[PBEsol+DMFT] intermetallic Fe₄Pt₆CoNi (P4/mmm, no. 123), under 8 GPa: theoretical energy band gap = 0.0 eV
[DFT-LDA] CaIrO3-type Al2O3 (Cmcm): theoretical E_g (direct) = 4.629 eV [experimental value: Al2O3 (α, R-3c): band gap = 8.8 eV (direct)]
[LAK] Nb2Ni2GeSi (Pmc21): DOS near E_F (about ±0.4 eV) = 0.582 states/eV per atom
[HSE] lutetium scandium aluminum oxide (Lu₂ScAlO₆) (C2/m, no. 12), +3% strain along the [010] axis, no transverse cell relaxation: theoretical E_g (direct) = 5.415 eV, harmonic average of the effective mass of holes over crystal directions = 1.254 m₀